First-principles data

Formula	Space group	System	Functional	Remark	Result	observed
BaSrTa2O6	P4/mmm	-	PW91	-	mean density of states in a window of roughly ±0.4 eV centred on E_F 0.243 states/eV per atom	-
ordered Sn0.6Si0.1Ge0.3	Pm	-	r2SCAN meta-GGA	-	average volume per atom 30 Å^3/atom	-
Al3GaTe2SeS	-	two-dimensional structure	DFT-LDA	doubtful	ionization potential (IP) 5.2 eV	-
TiNbInC (11-20)	P-6m2	slab thickness = 6.3 Å	DFT (PBE)	-	mean density of states in a window of roughly ±0.2 eV centred on E_F 0.624 states/eV per atom	-
monoclinic InGaO3	-	-	r²SCANh	-	calculated minimum direct band gap 3.255 eV	band gap 3.3 eV (β-Ga2O3 type, approximate)
ordered In1.5Al0.5O3	R3	neutral In vacancy defect (site 2 of 3), 40-atom simulation cell	DFT (PBE)	-	total magnetic moment per cell 2.999 μ_B; largest local magnetic moment (spin contribution) 0.426 μ_B	-
In2AlP3	Cc	-	DFT-LDA	-	average volume per atom 23 Å^3/atom	-
1T-HfS2	P-3m1	two-dimensional structure, 2-layer-thick film	r²SCAN+D3(BJ)	-	directional harmonic mean hole mass ⟨1/m_h*⟩⁻¹ 0.273 m₀	-
Co3Fe	Pm-3m	-	DFT (PBEsol)	-	a 3.483 Å	-
delta-WN (11-20)	P-6m2	slab thickness = 7.2 Å	r2SCAN meta-GGA	-	DOS(E_F) 0.497 states/eV per atom	-
InGaSe2	P63mc	sheet, 2 layers	HSE06@PBE	-	calculated VBM–CBM gap 1.7 eV	-
ordered Mg0.5Zn0.5O	P4/mmm	-	DFT (PBE)	-	static relative permittivity 18	-
ScIn2AlGa2N6	Cm	-	PET-OMat-S (machine-learned potential)	-	speed of sound (shear waves, polycrystal) 3.531 km/s; Debye temperature derived from elastic moduli 494.4 K	-
GeO2	Cmmm	B substituting for Ge (site 2 of 2), +0.75% equibiaxial strain parallel to (110), B doping level 12.5%	DFT (PBE)	doubtful: the moment doesn't fit the electron count, so bands are partly filled on this k-mesh	total magnetic moment per cell 0.655 μ_B; largest local magnetic moment (spin contribution) 0.152 μ_B	-
InGaSc2N4	P3m1	-	r2SCAN meta-GGA	-	a 3.463 Å; lattice parameter c 10.72 Å	-
AgAlSSe (010)	Cc	slab thickness = 12.2 Å	HSE06 hybrid DFT	-	calculated minimum direct band gap 2.853 eV	-